Computed values

LiBe2 (Fd-3m) | r2SCAN | computed bandgap energy 0.0 eV